formula; symmetry; system; functional; strain energy per atom [meV atom⁻¹]; ⟨σ∥⟩ (tension positive) [GPa]
MgGaF5; C2/c; -2.4% biaxial strain in the (100) plane; MACE-MPA-0 (machine-learned potential); 8.205; -4.719